First-principles data

According to DFT (r2SCAN), Ga4Na in I4/mmm has an ε_2 at 3 eV excluding the intraband (Drude) term of 26 and an ε_2 at 5 eV excluding the intraband (Drude) term of 5.9.